Ni1 Sc1 (space group Pm-3m) by LAK (remark: not checked against measurements) → areal ballistic conductance for transport normal to the (001) plane 0.920 ×10¹⁵ S/m², areal ballistic conductance for transport normal to the (110) plane 1.05 ×10¹⁵ S/m², areal ballistic conductance for transport normal to the (111) plane 1.12 ×10¹⁵ S/m², mean ballistic G/A, averaged over all planes 1.05 ×10¹⁵ S/m²
the reaction MoNCl3* → MoCl3* + N* on Mo/N-terminated β-Mo2N(001) by RPBE//rev-vdW-DF2 (remark: this method puts whole depositions too far uphill) → reaction energy with each species adsorbed separately 0.57 eV
bare Mo(110), reaction [C4H10O3P]* + Ru(tmm)(CO)3 → [C4H10O3P]Ru(tmm)(CO)2* + CO (Ru(tmm)(CO)3 = tricarbonyl(trimethylenemethane)ruthenium) at a full inhibitor layer of butylphosphonic acid (bound by BuPO3H2 → PC4H10O3* + ½ H2; 5.9 per nm²), less one molecule per cell,, 1.54 nm² cell by optB88-vdW//r²SCAN+rVV10 (remark: not checked against measurements; from a constrained structure, not a true saddle; the reference layer relaxed to a lower form) → apparent activation energy relative to the separated reactants 4.66 eV, barrier height measured from the adsorbed state 5.21 eV
aqueous cleavage of the Si-O bond of Si(CH2SiH3)(OH)2-OSiH3 (a cluster model of a low-k film or a silane's monolayer) by HF, plus 3 explicit H2O, etchant conc. 1 M, proceeding associatively by LC-ωPBE-D3(BJ)/SMD//B3LYP-D4 (remark: this method missed its lab check; the change with temperature is unreliable) → lg(k/s⁻¹) per bond from Eyring theory at 80 °C and c(etchant) = 1 mol/L 1.5
CaGa2Al2 (space group I4/mmm), r2SCAN structure by HSE06 + Boltzmann transport with a constant relaxation time (remark: the same calculation in r2SCAN missed its lab check on Hall coefficients for a constant mean free path; the mean Hall coefficient's sign depends on the scattering that is assumed; so anisotropic that a polycrystal's value can lie far from the mean) → ordinary RH at 295 K (H ∥ a, low-field limit, negative if electron-like) 2.65 ×10⁻¹⁰ m³/C, normal Hall coefficient at 295 K in a weak magnetic field parallel to c (negative for n-type conduction) -1.62 ×10⁻¹⁰ m³/C, orientation-averaged normal Hall coefficient at 295 K (low field, negative for n-type conduction) 1.23 ×10⁻¹⁰ m³/C
Si2ON2 (space group Cmc21), Ta on Si's site by r²SCAN with HSE06 band edges (remark: this method missed its lab check on levels) → zero-phonon line for hole capture in charge state 0 3.86 eV, reorganisation energy λ for hole capture by a centre of charge 0 1.02 eV, mean phonon energy Eph for capture of a hole by the 0 charge state 96 meV, HR factor S, lower limit (h⁺ capture, charge state 0) 10.6, classical hole capture barrier from the configuration coordinate diagram (initial charge 0) 1.96 eV, full width at half maximum of the emission band at 300 K for hole capture at charge 0 0.76 eV
interstitial oxygen in amorphous indium zinc oxide (In:Zn = 5:1), site where the 0 charge state forms a peroxide anion, each O coordinated to two In, at 2.16 and 2.24 Å for one O and 2.16 and 2.28 Å for the other by DD-PBE0 (remark: a learned potential made the glass; not checked against measurements, and a related check on crystals missed; one site in one model; includes a lasting rearrangement of the glass) → transition level ε(0/2−) measured down from the CBM 0.62 eV, transition level ε(0/2−) measured from the VBM 1.76 eV
indium monophosphide (space group F-43m), Mg_In at the ISF on the (111) plane, -1 charge state, referenced to the corresponding bulk site on the energetically favored side of the polar fault by PBEsol on rescaled r²SCAN geometries (VASP) (remark: not checked against measurements; uncertain by about 0.005 eV from the potential step across the fault) → site energy at 0.4 Å from the fault center toward the cation face (hexagonal stacking) 0.011 eV, site energy at 3.0 Å from the fault center toward the anion face (hexagonal stacking) -0.002 eV
reaction cymene* → cyclo[C(C(CH3)2)CHCHC(CH3)CHCH]* + H* on Ru(0001), cymene: p-cymene by harmonic transition-state theory on rev-vdW-DF2 (remark: this method missed its lab check on barriers) → lg(k_fwd/s⁻¹) at 200 °C 12.5, lg(k_fwd/s⁻¹) at 300 °C 12.5, lg(k_fwd/s⁻¹) at 400 °C 12.6, log10 of the reverse rate coefficient in s⁻¹ per surface site at 300 °C, for unit coverages of the reacting species 6.3, base-10 logarithm of the reactive sticking coefficient at 300 °C 0.0
Si dangling bond (backed by three Si) with added F near the interface of SiO2 on Si(001) (model 3), at a depth of 0.9 Å in the Si from interface 2 by hybrid DFT (HSE06) (remark: one site in one model) → net magnetic moment (spin only) in charge state 0 0.00 Bohr magnetons, shortest interatomic distance from the F atom to a bonded neighbour, Si, charge state 0 1.608 Å, Q(F) from IAO analysis, charge state 0 -0.53 e
W adatom on free-standing O-doped 1H-MoSe2 monolayer (one upper-face Se replaced by O), adsorption from the upper side, relaxed by r²SCAN+rVV10 → Bader charge of W 0.94 e, Hirshfeld magnetic moment of W 2.21 Bohr magnetons, M_tot 4 Bohr magnetons, shortest W-O distance 2.07 Å, shortest W-Se distance 2.37 Å, shortest W-Mo distance 2.55 Å
adsorption structure of PCl3 on bare, non-hydroxylated α-Al2O3(0001), coverage 0.73 per nm², reacted: split into P (on O) and 3 × Cl (on Al), 3 P-Cl bonds opened by r²SCAN+rVV10 (remark: not checked against measurements; other products may be lower) → reactive adsorption energy from the gas (negative if exothermic) -4.76 eV